| Formula | Case | Functional | Remark | Result |
|---|---|---|---|---|
| reaction Cu(hfac)(cod)* → Cu(cod)* + hfac* on Al-terminated θ-CuAl2(001) precovered with 13.7 H per nm² | 1.83 nm² cell, cod: 1,5-cyclooctadiene, hfac: hexafluoroacetylacetonate | harmonic transition-state theory on rev-vdW-DF2 | this method missed its lab check on clean surfaces' barriers; the barrier may be too high, as the path starts above the reactants' lowest state; the saddle has no imaginary mode on a rigid slab; the surface itself rearranges; the layer rearranges into a higher form than its reference, and a lower one may exist; may include a further rebuilding of the surface; any barrier to entering the layer is left out; may be too fast, as any rise to the separated fragments isn't counted | log10 γ (reaction probability per gas-phase collision with the surface, no blocking by the layer, 300 °C) 0.0 |
| Mo((CH₃)₃CN)2Cl₂* → Mo((CH₃)₃CN)Cl₂* + (CH₃)₃CN* on Mo(110) with 6.8 Cl nm⁻² preadsorbed | slab cell with a surface area of 1.75 nm² | harmonic transition-state theory on optB88-vdW//rev-vdW-DF2 | the same calculation in rev-vdW-DF2 missed its lab check on clean surfaces' barriers; may be too fast, as any rise to the separated fragments isn't counted | log10 γ (reaction probability per gas-phase collision with the surface, no blocking by the layer, 300 °C) 0.0 |
| Ru(acac)2(CO)₂* ⟶ Ru(CH₃C(O)CHC(CH₂)O)(acac)(CO)₂* + H* over Ru(10-15) at a precoverage of 10.6 B nm⁻² | 1.69 nm² cell, acac: acetylacetonate | harmonic transition-state theory on rev-vdW-DF2 | this method missed its lab check on clean surfaces' barriers; the search may have missed a lower arrangement of the layer; may be too fast, as any rise to the separated fragments isn't counted | log10 of the reactive sticking coefficient at 300 °C 0.0 |
| Rh(acac)3(ads) → Rh(CH₃C(O)CHC(CH₂)O)(acac)2(ads) + H(ads) on CH₃-precovered Rh(211) (0.6 CH₃/nm²) | 1.78 nm² cell, acac: acetylacetonate | harmonic transition-state theory on rev-vdW-DF2 | this method missed its lab check on clean surfaces' barriers; any barrier to entering the layer is left out; may be too fast, as any rise to the separated fragments isn't counted | log10 γ (reaction probability per gas-phase collision with the surface, no blocking by the layer, 300 °C) 0.0 |
| reaction Ir(CH2CHCHCH2)(Cp)* → Ir(cyclo[CCHCHCHCH])(CH2CHCHCH2)* + H* on Ir(211) precovered with 7.7 NH per nm² | slab cell with a surface area of 1.82 nm² | harmonic transition-state theory on rev-vdW-DF2 | this method missed its lab check on clean surfaces' barriers; any barrier to entering the layer is left out; may be too fast, as any rise to the separated fragments isn't counted | log10 γ (reaction probability per gas-phase collision with the surface, no blocking by the layer, 300 °C) 0.0 |
| Al(N(CH₃)₂)2(EtCp)(a) → Al(N(CH₃)₂)(EtCp)(a) + N(CH₃)₂(a) on aluminum/Ru-terminated RuAl(110) | - | harmonic transition-state theory on rev-vdW-DF2 | this method missed its lab check on barriers | log10 of the reactive sticking coefficient at 300 °C 0.0 |
| reaction RhCl(CO)2* → RhCl(CO)* + CO* on Si-terminated MnP-type RhSi(011) (axes b < a < c) precovered with 20.2 Rh per nm² | slab cell with a surface area of 1.58 nm² | harmonic transition-state theory on optB88-vdW//rev-vdW-DF2 | the same calculation in rev-vdW-DF2 missed its lab check on clean surfaces' barriers; the surface itself rearranges; may be too fast, as any rise to the separated fragments isn't counted | log10 of the reactive sticking coefficient at 300 °C 0.0 |
| the reaction SiH3CH3* → SiH2CH3* + H* on Si-terminated tetragonal WSi2(112) precovered with 6.4 Br per nm² | 1.24 nm² cell | harmonic transition-state theory on RPBE//rev-vdW-DF2 | the layer has a lower arrangement that the search missed; the surface itself rearranges | log10 γ (reaction probability per gas-phase collision with the surface, no blocking by the layer, 300 °C) -20.7 |
| the reaction SiH3N(CH3)2* → N(CH3)2* + SiH3* on Si-terminated Mo3Si(110) precovered with 8.9 Si per nm² | 1.35 nm² cell | harmonic transition-state theory on RPBE//rev-vdW-DF2 | may be too fast, as any rise to the separated fragments isn't counted | log10 of the reactive sticking coefficient at 300 °C -9.3 |
| reaction Si₂Cl₆* → 2 SiCl₃* on Si-terminated CoSi₂(111) precovered with 8.1 Cl per nm² | slab cell with a surface area of 1.12 nm² | harmonic transition-state theory on RPBE//rev-vdW-DF2 | the barrier may be too high, as the path starts above the reactants' lowest state; the layer rearranges into a higher form than its reference, and a lower one may exist; only an estimate, as no saddle converged; may be too fast, as any rise to the separated fragments isn't counted; further bonds break past the saddle | log10 γ (reaction probability per gas-phase collision with the surface, no blocking by the layer, 300 °C) -81.5 |